Crystal  Symmetry  System  Theory  Remark  Result
YZr2Ga9  P4/mmm, No. 123  tantalum replacing zirconium, 1 of 4 replaced  r²SCAN+D3(BJ)  -  density of states within about 0.4 eV of the Fermi level 0.366 states/eV per atom
KRbCo4Se4  Cmmm, No. 65  -  HSE12s  -  density of states within about 0.4 eV of the Fermi level 0.157 states/eV per atom; spin polarisation near the Fermi level -100 %; largest spin moment on one atom 2.440 μB
NbMo4SSe9  -  neutral Nb-on-Mo antisite (next to 6 Se) in a sheet, 30-atom cell  HSE06 hybrid DFT  -  density of states within about 0.4 eV of the Fermi level 0.339 states/eV per atom
SrY2Sn9  P4/mmm, No. 123  indium replacing tin (site 1 of 4), 1 of 18 replaced  r2SCAN meta-GGA  -  density of states within about 0.4 eV of the Fermi level 0.430 states/eV per atom
Al8C3N4  R-3m, No. 166  antimony replacing aluminum (next to 3 C), 1 of 24 replaced  r2SCAN meta-GGA  -  density of states within about 0.4 eV of the Fermi level 0.103 states/eV per atom
inverse perovskite La3InO  -  cadmium replacing indium, 1 of 8 replaced  GGA-PBEsol  -  density of states within about 0.4 eV of the Fermi level 0.692 states/eV per atom
TiFe2Ir  F-43m, No. 216  neutral iron vacancy (next to 4 Fe and 4 Ti), 32-atom supercell  r2SCAN meta-GGA  -  density of states within about 0.4 eV of the Fermi level 0.427 states/eV per atom; spin polarisation near the Fermi level -8.20 %; net spin moment of the cell 37.96 μB; largest spin moment on one atom 3.094 μB
SnNi2SeS2  C2/m, No. 12  -  GGA-PBEsol  -  density of states within about 0.4 eV of the Fermi level 0.539 states/eV per atom; shear modulus (Hill average) 29.89 GPa; Young's modulus (Hill average) 78.36 GPa; highest zone-centre vibration of the computed cell 347.7 cm⁻¹; energy of mixing from SnNi2Se3 and SnNi2S3 in the P-3m1 structure 2.843 meV/atom; Poisson's ratio (Hill average) 0.311
Sc5Al3  C2/m, No. 12  germanium replacing aluminum (next to 12 Sc), 1 of 12 replaced  GGA-PBEsol  doubtful: it relaxed to a cell whose proportions differ from the given one's by over 8%  density of states within about 0.4 eV of the Fermi level 1.045 states/eV per atom
Nb7Au  P4/mmm, No. 123  -  HSE06 hybrid DFT  -  density of states within about 0.4 eV of the Fermi level 0.671 states/eV per atom
SnGe2  Pmm2, No. 25  neutral fluorine at an interstitial site, 24-atom supercell  GGA-PBEsol  -  density of states within about 0.4 eV of the Fermi level 0.139 states/eV per atom
Sc3Zr  C2/m, No. 12  neutral nitrogen at an interstitial site, 32-atom supercell  GGA-PBEsol  -  density of states within about 0.4 eV of the Fermi level 1.410 states/eV per atom
HgTcF6  C2/m, No. 12  -  BEEF-vdW  -  density of states within about 0.4 eV of the Fermi level 0.879 states/eV per atom
CaPt4Au8  C2/m, No. 12  -  HSE06 hybrid DFT  -  density of states within about 0.4 eV of the Fermi level 0.329 states/eV per atom
half-Heusler MgPdSb  F-43m, No. 216  tin replacing antimony, doped with 5% tin  BLYP  -  density of states within about 0.4 eV of the Fermi level 0.398 states/eV per atom
ZrTa5Mo6  C2/m, No. 12  neutral zirconium antisite on the molybdenum site (14-fold site), 24-atom supercell  BEEF-vdW  -  density of states within about 0.4 eV of the Fermi level 0.945 states/eV per atom
Ta3V4Sn  P4/mmm  neutral V-on-Ta antisite (site 1 of 3), 32-atom cell  r2SCAN meta-GGA  -  density of states within about 0.4 eV of the Fermi level 1.093 states/eV per atom
Np2NSb  R-3m, No. 166  carbon replacing nitrogen, doped with 25% carbon  DFT-LDA  doubtful: it relaxed to a cell whose proportions differ from the given one's by over 8%  density of states within about 0.4 eV of the Fermi level 2.331 states/eV per atom; spin polarisation near the Fermi level 53.64 %; net spin moment of the cell 21.54 μB; largest spin moment on one atom 2.238 μB
ordered InAs0.4Sb0.6  C2/m, No. 12  neutral indium vacancy (next to 3 As and 3 Sb), 30-atom supercell  r2SCAN meta-GGA  -  density of states within about 0.4 eV of the Fermi level 0.408 states/eV per atom
La2InSi2  P4/mbm, No. 127  -  r2SCAN meta-GGA  -  density of states within about 0.4 eV of the Fermi level 0.439 states/eV per atom
TiTaCo2Al4  P4mm  -  HSE06 hybrid DFT  -  density of states within about 0.4 eV of the Fermi level 0.420 states/eV per atom
Ti2Nb2GaC3  P63/mmc  -  LDA+SOC  -  density of states within about 0.4 eV of the Fermi level 0.458 states/eV per atom
UCo3  C2/m  Fe substituting for Co (site 1 of 3), 1 in 27  rVV10  -  density of states within about 0.4 eV of the Fermi level 1.631 states/eV per atom
CaY3  P63/mmc, No. 194  barium replacing calcium, 1 of 6 replaced  GGA-PBEsol  -  density of states within about 0.4 eV of the Fermi level 1.719 states/eV per atom